Task: estimate the rev-vdW-DF2 result for CH3Cl on the (001) face of Al/Cu-terminated η2-CuAl in the b < c < a setting (remark: this method missed its lab check).
Answer: adsorption energy E_ads (negative = bound) -0.44 eV and formation energy referenced to gas-phase CH4, HCl and H2 0.40 eV

Task: estimate the result of a mean-field microkinetic model on rev-vdW-DF2 (worse than guessing on published processes) for NiAl-on-NiAl(110) thermal ALD (Al/Ni-terminated surface) with CpNi(C3H5), AlI3 and H2 dosed in that order (doses: 10 Pa for 2 s then 100 Pa for 10 s then 100 Pa for 10 s, with 5 s purges) (remark: this model missed its lab check; the model has no sink for the precursor's carbon, so any that stays limits growth; no growth of NiAl, with solid C favoured; that may be false, as this functional puts deposition too far uphill).
Answer: net GPC (Al, 100 °C) 0.00 atoms/nm² and net GPC (Ni, 100 °C) 0.037 atoms/nm²

Task: estimate the RPBE on r2SCAN geometries result for dissolved Nb in Pd2Si (P-62m) (rich limits set by the pure elements or spontaneous vacancies, ignoring other compounds) (remark: the same calculation in r2SCAN missed its lab check).
Answer: Pd-rich equilibrium activation enthalpy of diffusion via V_Pd, with its most stable site as the zero of energy 3.94 eV and equilibrium Ea for Pd-vacancy-assisted diffusion from the ground-state site, Si-rich 2.01 eV

Q: What does r2SCAN+rVV10 give for the band of the torsion of OH bonded to Hf (mixed with the Hf-O stretch of OH bonded to Hf; motion of the slab's own bonds; 2 modes per cell) at the reacting site before the step O-H* + MoF6 → O-MoF5* + HF on hydroxylated (-111) surface of monoclinic HfO2 with 2.3 terminal OH/nm² and 2.3 bridging OH/nm² (computational cell 1.3 nm² in area) (remark: other bonds also changed, which the equation doesn't show; less sure, as it couples to atoms that were held)?
A: The proportion of the band due to the named motion is 38 %.

Q: What does r2SCAN molecular dynamics give for the recoil ejection of O from the surface of rearranged form of bare β-Ga2O3(010) (kick along the outward normal to the O atom, which has 3 O-Ga bonds to the surface and lies 1.53 Å below the highest atom, 1.37 nm² cell at 0 K, one trajectory after a recoil of 8.658 eV)?
A: The kinetic energy of the oxygen atom's motion normal to the surface at 5.49 fs into the trajectory is 6.40 eV, the kinetic energy of the oxygen atom's motion normal to the surface at 12.27 fs into the trajectory is 3.04 eV, the kinetic energy of the oxygen atom's motion normal to the surface at 21.73 fs into the trajectory is 1.47 eV, the kinetic energy of the oxygen atom's motion normal to the surface at 36.92 fs into the trajectory is 0.76 eV, the kinetic energy of the oxygen atom's motion normal to the surface at 56.79 fs into the trajectory is 0.48 eV and the kinetic energy of the oxygen atom's motion normal to the surface at 77.79 fs into the trajectory is 0.31 eV.

Task: estimate the LDA on r2SCAN+rVV10 geometries result for a proton bound to O at the head-to-tail 90° domain wall on (011) in polar orthorhombic (Pca21) Hf0.5Zr0.5O2 (a twin that exchanges b and c, by the operation (a,c,b), cations ordered in planes that alternate along a, charge +1, defect at (0.25, 0.75, 0.75) of the non-polar parent's cell, 3-fold O site, one defect per 75 Å² of wall) (remark: not checked against measurements; the periodic cell distorts the wall's potential step; the wall slides freely from some places; the wall is held partway through a step, so it depends on the defects' spacing; uncorrected for its images' field, which can attract the wall).
Answer: binding energy of the defect to the domain wall, positive for attraction 0.312 eV

Q: What does rev-vdW-DF2 give for Si2Cl6 adsorbed on Si-terminated Mo3Si(110) precovered with 5.2 I per nm² (1.35 nm² cell)?
A: The q_ads (Bader) is -0.06 e, the ΔΦ_ads is -0.07 eV and the top harmonic vibrational frequency of the adsorbed species is 592 1/cm.

Q: What does r2SCAN+rVV10 give for β-Si3N4(10-10) (4.5 NH2/nm², 4.5 NH/nm²) after Br substitution of 4.5 NH2/nm² (periodic surface cell, 1.32 nm² in area)?
A: The energy of the highest occupied electronic state in the slab's upper half, with the vacuum level at zero is -6.24 eV and the conduction band minimum of the slab's upper half relative to vacuum is -1.82 eV.

Q: What does r2SCAN+rVV10 on rev-vdW-DF2 geometries give for an ordered monolayer of the amine C4H11N (R-NH2 → RNH2*, R = butyl) on clean Pt(111) (3.75 molecules/nm², 1 per cell) (remark: this kind of calculation missed its lab check; such changes were mostly too negative)?
A: The ΔΦ is -3.20 eV.

Task: estimate the G0W0@ωB97X-D3(BJ)//ωB97X-D3(BJ) result for gaseous Ga(O2CH)2 (name: bis(formato)gallium) (remark: not checked against measurements).
Answer: electron binding energy of occupied level 13, numbered downward from the highest with degenerate levels taken together 17.5 eV, electron binding energy of occupied level 14, numbered downward from the highest with degenerate levels taken together 20.7 eV, electron binding energy of occupied level 15, numbered downward from the highest with degenerate levels taken together 21.2 eV, electron binding energy of occupied level 16, numbered downward from the highest with degenerate levels taken together 27.1 eV, electron binding energy of occupied level 17, numbered downward from the highest with degenerate levels taken together 31.1 eV and electron binding energy of occupied level 18, numbered downward from the highest with degenerate levels taken together 34.2 eV

Task: estimate the rev-vdW-DF2 on r2SCAN+rVV10 geometries result for one triplet O2 molecule in ZrO2 (amorphous) (at one cell's bottleneck, in a ring of 4 Zr and 4 O atoms, centred 1.43 Å from the nearest atom of the undisturbed glass, closest contact O to O 2.07 Å) (remark: not checked against measurements; a learned potential made the glass; the search can miss sites where the gas takes an electron or reacts; for the intact gas, which may also react with the glass; the gas is partly an ion, which semilocal DFT favours; some of the gas's spin passes to the glass; a lower path may be missing).
Answer: bottleneck energy of the easiest permeation path through the glass, relative to the permeant in vacuum 3.50 eV and diffusion energy barrier ΔE_diff (top of the easiest pathway through the glass, with the lowest-energy site as zero) 2.74 eV

Task: estimate the HSE06 result for Si on Ga's site next to a vacancy of P in zinc-blende GaP (F-43m) (charge +1, spin 1/2, about Cs symmetry, nucleus: Ga with 3 P at 2.38 to 2.44 Å, 3.65 Å from the atom with the most spin, mean of 2 alike) (remark: this charge is never the stable one; the isotropic part lacks core polarization).
Answer: smallest-magnitude principal value of the ⁶⁹Ga hyperfine tensor 368 MHz, gallium-69 hyperfine parameter along the principal axis of second-strongest coupling 374 MHz and largest-magnitude principal value of the ⁶⁹Ga hyperfine tensor 421 MHz

Task: estimate the PBEsol on HSE06 geometries result for the Mn_Ga-F_i complex in GaN (gallium(III) nitride) (charge +1, spin 1, about Cs symmetry, nucleus: Ga with 4 N at 1.93 to 2.02 Å, 3.23 Å from the atom with the most spin) (remark: may be spin-contaminated; the isotropic part lacks core polarization).
Answer: ⁶⁹Ga isotropic hyperfine coupling 29.2 MHz and Ga-69 dipolar hyperfine constant A_dip (A∥ = A_iso + 2A_dip) 2.85 MHz

Q: What does r2SCAN give for an Os_i center in NbC (niobium monocarbide) (No. 225)?
A: The partial charge on osmium from Bader analysis is 0.11 e, the atomic magnetic moment of osmium is 0 μB, the trace of the relaxation volume tensor is 25.6 Å³, the shortest osmium-carbon distance is 1.97 Å and the shortest osmium-niobium distance is 2.23 Å.

Task: estimate the r2SCAN result for vacancy-mediated migration of Zr in RuAl (ruthenium aluminide) (No. 221) (initial configuration Zr on Ru site plus V(Ru), ground-state pair has Zr shifted to the Al site).
Answer: net Bader charge of the Zr atom in the transition state 1.30 e, local magnetic moment on Zr in the transition state 0 μB, relaxation volume at the saddle point 13.3 Å³, minimum Zr-Al distance at the transition state 2.78 Å and minimum Zr-Ru distance at the transition state 2.81 Å

Task: estimate the r2SCAN result for an ordered alloy with Hf on 1 of 16 Mo sites in Mo (Im-3m) (neutral Mo15Hf cell of symmetry Pm-3m, in tension along [100], other stresses relaxed).
Answer: transverse strain perpendicular to the loading direction and to [010] at 1% tensile strain -0.3 %, transverse strain perpendicular to the loading direction and to [010] at 2.5% tensile strain -0.6 %, transverse strain perpendicular to the loading direction and to [010] at 5% tensile strain -1.3 %, transverse strain perpendicular to the loading direction and to [010] at 7.5% tensile strain -1.8 %, transverse strain perpendicular to the loading direction and to [010] at 10% tensile strain -2.5 % and transverse strain perpendicular to the loading direction and to [010] at 12.5% tensile strain -3.2 %

Task: estimate the PBEsol ΔSCF on HSE06 geometries result for an added Si atom (bonded to 3 N at 1.89 to 1.95 Å; 0.5 Å into the Al0.25Ga0.75N from the interface at the metal face (0001) of Al0.25Ga0.75N) at a Ga dangling bond (backed by three N) with Si in place of the Ga (charge 0; 0.5 Å into the Al0.25Ga0.75N from the interface at the metal face (0001) of Al0.25Ga0.75N) in a stack of SiO2/Al0.25Ga0.75N stack with interfaces on the polar Al0.25Ga0.75N faces (remark: atoms' shifts narrowly missed their lab check; one small model of the interface; the frozen core made Si's shifts 12% too large in test molecules; includes this model's interface dipole).
Answer: Si 2p binding energy shift relative to the average inside the defect-free amorphous SiO2 -2.27 eV, initial-state Si 2p CLS vs. the mean line of the defect-free a-SiO2 interior -0.78 eV and Si 2p binding energy shift arising from final-state effects, relative to the average line inside the amorphous SiO2 in the absence of the defect -1.49 eV

Task: estimate the harmonic transition-state theory on optB88-vdW//rev-vdW-DF2 result for the reaction Ru(tmm)(CO)3* → Ru(CH2C(CH)CH2)(CO)3* + H* on Ru(10-15) precovered with 8.9 NH per nm² (1.69 nm² cell, tmm: trimethylenemethane) (remark: the same calculation in rev-vdW-DF2 missed its lab check on clean surfaces' barriers; may be too fast, as any rise to the separated fragments isn't counted).
Answer: base-10 logarithm of the forward reaction rate constant in s⁻¹ at 200 °C 1.7, base-10 logarithm of the forward reaction rate constant in s⁻¹ at 300 °C 3.7, base-10 logarithm of the forward reaction rate constant in s⁻¹ at 400 °C 5.1 and log10 of the probability of reaction per impinging gas molecule at 300 °C, provided the layer does not block it -0.4

Q: What does ωB97M-V//r2SCAN+rVV10 give for Cl2 on the bare GaAs(110) surface (coverage 0.74 per nm², reacted: split into Cl (on As) and Cl (on Ga), 1 Cl-Cl bond opened) (remark: the same calculation in r2SCAN+rVV10 missed its lab check; other products may be lower)?
A: The reactive adsorption energy from the gas (negative if exothermic) is -3.36 eV.

Task: estimate the r2SCAN+rVV10 result for the etch step (*O)3Si(CH3) + HF(g) + NH3(g) → (*O)3SiF + CH4(g) + NH3(g) (HF replacing CH3, with NH3 as the proton's relay) on α-cristobalite SiO2(101) surface with 4.9 Si-CH3 groups per nm² (simulation box with 1.63 nm² in-plane area).
Answer: d(Si–F) of the new bond in the product 1.58 Å

Q: What does TASK on r2SCAN geometries give for α-Ga2O3 (R-3c) containing 1.3×10²¹ cm⁻³ substitutional Cl on O sites (2.08% site fraction) (periodically repeated neutral dopants, lattice constants fixed at the undoped r2SCAN values, no SOC) (remark: not checked against measurements)?
A: The band velocity renormalization v/v_undoped at the Fermi surface (corrected for Brillouin-zone folding) is 0.99, the spectral weight of the unfolded band at the Fermi surface is 98 %, the projection of the band onto Cl atoms at the Fermi surface is 1.0 % and the projected weight of the undoped band on the atom to be replaced, at the Fermi surface is 1.0 %.

Task: estimate the LAK with a full core hole on r2SCAN geometries result for an O atom (neighbours Ga at 1.83 Å (which has 4 O), Ga at 1.85 Å (4 O), In at 2.24 Å (5 O); 2.34 Å from the defect) at an O vacancy (charge +2; the missing O was bonded to 2 Ga and 1 Zn; nearest metals Ga at 2.1 Å, Ga at 2.4 Å, Ga at 2.8 Å, Ga at 3.0 Å and Zn at 3.2 Å) in amorphous 1:4:1 indium-gallium-zinc oxide (broadening = 1 eV, energy calibrated to expt. ZnO peak) (remark: not checked against measurements; a learned potential made the glass).
Answer: maximum cross-section σ_max of the 1st of 2 O K-edge absorption peaks 1.01 Mb and σ_abs at O K-edge peak 2 of 2 0.92 Mb

Task: estimate the r2SCAN result for Zn2SnO4 (P4122) doped with Ce on 3.12% of the Zn sites (7.7×10²⁰ cm⁻³) (neutral dopant in a periodic supercell, site coordinated by 4 O, undoped r2SCAN lattice parameters, without SOC) (remark: not checked against measurements; the relaxation didn't fully converge).
Answer: net magnetic moment per dopant 0.95 μB, local magnetic moment of Ce 0.85 μB and contribution of Ce's neighbours to the magnetic moment -0.03 μB

Q: What does HSE06 on r2SCAN geometries give for hexagonal wurtzite CdSe (P6₃mc) containing 4.9×10²⁰ Cl per cm³ on Se sites, 2.78% of them (neutral dopants in a periodic supercell, lattice constants fixed at the undoped r2SCAN+rVV10 values, without SOC) (remark: not checked against measurements)?
A: The εF − εc for rigid undoped-host bands at matched electron concentration is 1.107 eV and the g(EF) of the undoped host in the rigid-band model at equal electron concentration is 1e+21 per eV per cm³.

Q: What does rev-vdW-DF2 give for SiH2OC(CH3)(CHC(CH3)(O))* → SiHOC(CH3)(CHC(CH3)(O))* + H* on Ir(100) (remark: this method missed its lab check; the saddle is mainly another motion than the bond's breaking)?
A: The activation energy (Ea) relative to the adsorbed reactant state is 0.25 eV.

Task: estimate the HSE06-D3(BJ)//r2SCAN+rVV10 result for the reaction GaBr2* + F* + SiBr4(g) → GaBr3* + SiFBr3(g) at the added Ga atom (originally bonded to 6 F) on GaF3(01-12) with one added GaF3 unit (2.01 nm² cell) (remark: not checked against measurements; a state may be metastable).
Answer: energy change on ligand uptake -0.74 eV

Task: estimate the r2SCAN+rVV10 result for a W atom (in F5W; bonded to 5 F, and to O of the surface) of the adsorbed product of the step O-H* + WF6 → O-WF5* + HF on hydroxylated wurtzite ZnO(10-10) with 3.0 terminal OH, 3.0 bridging OH and 3.0 H2O per nm² (areal coverage of 0.75 per square nanometer) (remark: the product may have lower forms).
Answer: shortest W–F bond length 1.84 Å, distance from W to its farthest bonded F neighbor 1.92 Å, tungsten–oxygen bond distance to the surface 1.76 Å and Δz above the uppermost heavy atom of the adsorbate-free surface 1.7 Å

Q: What does LAK on r2SCAN geometries give for an O atom (bonded to 1 In and 2 Ga; 3.92 Å from the defect) at an O vacancy with one H 2.9 Å away (charge -1; as H on metal; the missing O was bonded to 2 In and 2 Ga; the metals nearest to the vacant site are Zn at 0.9 Å, In at 2.2 Å, In at 2.4 Å, Ga at 2.6 Å and Zn at 3.4 Å) in amorphous 2:3:1 indium-gallium-zinc oxide (remark: such values missed their lab check; a learned potential made the glass; metals trap two of the electrons, and in HSE06 such forms are almost never as stable as charge +1)?
A: The oxygen-17 quadrupolar coupling C_Q is 4.25 MHz.

Task: estimate the r2SCAN result for an O vacancy near the interface of SiO2 on Si0.5Ge0.5(001) at the in-plane lattice constant of Si (0.9 Å into the Si0.5Ge0.5 from interface 1, total charge 0, reaction: Si-Si + HF → Si-F + H-Si) (remark: one path at one site in one model; the reactants have a lower arrangement; not checked against measurements).
Answer: energy barrier from the initial state to the transition state 0.75 eV and reaction energy (negative = exothermic) -1.68 eV

Q: What does ωB97M-V/SMD//B3LYP-D4 give for the breaking of the Si-Si bond by HF in aqueous solution (SiGe modeled as the cluster SiF3-Si(SiH3)(GeH3)2) (extra explicit waters: 3, etchant: 1 M, mechanism: associative) (remark: this method missed its lab check; B3LYP-D4 and ωB97M-V disagree, so the saddle may be misplaced; a lower path may exist)?
A: The activation free energy at 25 °C (largest rise from the reactants or any earlier minimum) is 83.3 kJ/mol, the log10 of the per-bond transition state theory rate in s⁻¹ at 25 °C in 1 M etchant is -1.8 and the log_10 of the per-bond second-order Eyring rate constant (M⁻¹ s⁻¹) at 25 °C in the dilute limit is -1.8.

Q: What does r2SCAN give for a Ga_Mo center in MoC (molybdenum monocarbide) (No. 187) (chemical potentials bounded by the elemental phases or spontaneous vacancy formation, competing compounds not considered) (remark: not checked against measurements)?
A: The solution energy of Ga under Mo-rich conditions, relative to bulk Ga is 4.26 eV and the solution energy of Ga under C-rich conditions, relative to bulk Ga is 3.83 eV.

Q: What does DD-r2SCAN give for the Te_Si-O_i complex in Si (silicon) (net magnetization 1 μB (q = +1), 0 μB (q = 0)) (remark: depends on the cell's size; such barriers missed their lab check, and real ones can be far lower)?
A: The activation barrier for capture of an electron at charge +1, Marcus model is 0.31 eV.